When tetragonal CrFeNi2 [P4_2/mmc] (double counting: fixed, kelvin: 600) is calculated with PBEsol+DMFT at 600 K with a fixed double counting, paramagnetic, the paramagnet's gap by DMFT is 0.0 eV, the mass enhancement by DMFT is 2.9, the electronic heat capacity coefficient γ by DMFT, per formula unit is 43.8 mJ/(mol K²), the lasting local moment by DMFT is 1.7 μB and the instantaneous local moment by DMFT is 2.66 μB.
We ran PBEsol+DMFT at 600 K, paramagnetic on rhombohedral Ba4Cu3ReO12 [R-3m] (double counting: following, kelvin: 600) and found that its paramagnet's gap by DMFT is 0.0 eV, its mass enhancement by DMFT is 1.9, its electronic heat capacity coefficient γ by DMFT, per formula unit is 47.2 mJ/(mol K²), its paramagnet's largest lasting local moment along one axis by DMFT is 0.5 μB and its largest instantaneous local moment along one axis by DMFT is 0.98 μB.
When La2Co3 [Cmce] (double counting: fixed, kelvin: 600) is calculated with PBEsol+DMFT at 600 K with a fixed double counting, paramagnetic, the paramagnet's gap by DMFT is 0.0 eV, the mass enhancement by DMFT is 2.1, the electronic heat capacity coefficient γ by DMFT, per formula unit is 60.8 mJ/(mol K²), the paramagnet's largest lasting local moment along one axis by DMFT is 0.6 μB and the largest instantaneous local moment along one axis by DMFT is 1.57 μB.
When cubic Co8PdS8 [Fm-3m] is calculated with PBEsol+DMFT at 600 K with a fixed double counting, paramagnetic, the paramagnet's gap by DMFT is 0.0 eV, the mass enhancement by DMFT is 1.4, the electronic heat capacity coefficient γ by DMFT, per formula unit is 19.2 mJ/(mol K²), the largest instantaneous local moment along one axis by DMFT is 1.47 μB and the paramagnet's largest lasting local moment along one axis by DMFT is 0.1 μB.
We ran PBEsol+DMFT at 600 K with a fixed double counting, paramagnetic on trigonal NaTi2Se3 [P-3m1] (double counting: fixed, kelvin: 600) and found that its paramagnet's gap by DMFT is 0.0 eV, its mass enhancement by DMFT is 2.0, its electronic heat capacity coefficient γ by DMFT, per formula unit is 36.3 mJ/(mol K²), its paramagnet's largest lasting local moment along one axis by DMFT is 0.8 μB and its largest instantaneous local moment along one axis by DMFT is 1.72 μB.
We ran PBEsol+DMFT at 600 K with a fixed double counting, paramagnetic on cubic Lu6Co6Ni16Al [Fm-3m] (double counting: fixed, kelvin: 600) and found that its paramagnet's gap by DMFT is 0.0 eV.
When cubic Fe7As [Im-3m] (double counting: fixed, kelvin: 600) is calculated with PBEsol+DMFT at 600 K with a fixed double counting, paramagnetic, the paramagnet's gap by DMFT is 0.0 eV, the paramagnet's largest lasting local moment along one axis by DMFT is 2.3 μB and the largest instantaneous local moment along one axis by DMFT is 2.61 μB.
When orthorhombic Ta4MnB5 [Cmcm] (double counting: fixed, kelvin: 600) is calculated with PBEsol+DMFT at 600 K with a fixed double counting, paramagnetic, the paramagnet's gap by DMFT is 0.0 eV, the paramagnet's largest lasting local moment along one axis by DMFT is 1.8 μB and the largest instantaneous local moment along one axis by DMFT is 2.56 μB.